First-principles data

1. rhombohedral HfUN2 (R-3m, No. 166): r²SCAN formation energy from the elements -1.79 eV per atom